First-principles data

monoclinic Ni₂Sb₂Te₅ in Cm, no. 8; r²SCAN+rVV10; calculated density: 7.24 g/cm3; energy relative to competing phases: 55 meV atom⁻¹; atomization energy per atom: 3.26 eV per atom; density of states at the Fermi level: 0.39 per eV per atom
monoclinic ZrVTe₄ in P2/m, no. 10; r²SCAN+rVV10; computed band gap E_g: 0.00 eV
monoclinic Zn₂MoO₅ in C2/c, no. 15; r2SCAN meta-GGA; average volume per atom: 13.8 Å3/atom
monoclinic Sr₃Au₂O₄ in C2/m, no. 12; r2SCAN meta-GGA; ΔH_f: -2.06 eV per atom
CuCoIn2Se5 in P1; r²SCAN+rVV10; ΔH_f: -0.48 eV per atom
monoclinic V₂Pd₄Au in C2/m, no. 12; r2SCAN meta-GGA; shear elastic modulus: 71 GPa; tensile modulus: 187 GPa
tetragonal ThMn₄Al₈ in I4/mmm, no. 139, (1 0 1) facet; r2SCAN meta-GGA; E_surf: 1.62 J/m²
orthorhombic NiCoTe₃ in Cmc2₁, no. 36; r²SCAN+rVV10; average volume per atom: 20.4 Å3/atom
monoclinic HoCoB₅O₁₀ in P2₁/c, no. 14; r²SCAN+U; ΔH_f: -2.77 eV per atom
monoclinic NaMn(SO₄)₂ in C2/m, no. 12; r²SCAN+U; largest atom-resolved magnetic moment: 3.34 Bohr magnetons; magnetization: 0.00 T; energy of the lowest non-ferromagnetic order relative to the ferromagnetic state: -5 meV per magnetic atom
ThFe2B2 in Cmmm; PBEsol+DMFT at 600 K with a fixed double counting; magnetic-ion character at the poorer band edge in DMFT, set to 0 if gapless or if a wide band determines the gap: 0.00 %
MgZnMo2N4 in R3m; r2SCAN meta-GGA; calculated density: 6.87 g/cm3; energy relative to competing phases: 95 meV atom⁻¹; atomization energy per atom: 4.86 eV per atom
tetragonal Sr₈YV₃O₁₆ in P4/m, no. 83; r²SCAN+U; average volume per atom: 14.0 Å3/atom
rhombohedral Sr₇Al₆ZrO₁₈ in R3̄, no. 148, (022̄1) facet; r2SCAN meta-GGA (remark: may be polar); E_surf: 1.24 J/m²
rhombohedral BaY₂TiO₆ in R3, no. 146; r2SCAN meta-GGA; net magnetization: 0.00 Bohr magnetons per atom
wurtzite boron monophosphide in P6₃mc, no. 186; r2SCAN meta-GGA; calculated density: 2.97 g/cm3; energy relative to competing phases: 14 meV atom⁻¹; atomization energy per atom: 5.26 eV per atom; vs lab value: BP (F-43m): cohesive energy = 5.04 eV per atom (heats of formation); BP (sphalerite, F-43m): density = 2.97 g/cm³ (theoretical (X-ray) density)
orthorhombic RbV₂F₆ in Imma, no. 74; r2SCAN meta-GGA; ΔH_f: -3.25 eV per atom
zinc orthosilicate-III; HSE06 hybrid DFT; computed band gap E_g: 4.71 eV; vs lab value: Zn2SiO4 (willemite, R-3): band gap = 5.4 eV
monoclinic NbRuWTe₆ in P2₁, no. 4; r²SCAN+rVV10; net magnetization: 0.00 Bohr magnetons per atom
rhombohedral thallium bismuth ditelluride in R3̄m, no. 166; r2SCAN meta-GGA; shear elastic modulus: 19 GPa; tensile modulus: 47 GPa
triclinic Ba₂SnMo₂N₄ in P1, no. 1; r2SCAN meta-GGA; ΔH_f: -0.70 eV per atom
YFe2GeC in Cmcm, double counting: fixed, bands: pbesol, kelvin: 600; PBEsol+DMFT at 600 K with a fixed double counting, paramagnetic; computed paramagnetic-phase band gap from dynamical mean-field theory: 0.0 eV; m*/m_band (DMFT): 2.10; electronic specific heat coefficient γ per formula unit from dynamical mean-field theory: 40.8 mJ/(mol K²); largest PM-state long-lived site magnetic moment along one axis calculated with DMFT: 0.80 Bohr magnetons; largest unscreened (instantaneous) local moment along one axis within DMFT: 1.90 Bohr magnetons
C5H4 in I-42m; r²SCAN+rVV10; bulk modulus: 43 GPa
tetragonal Mn₄ZnGa₃ in P4/mmm, no. 123; r2SCAN meta-GGA; average volume per atom: 14.1 Å3/atom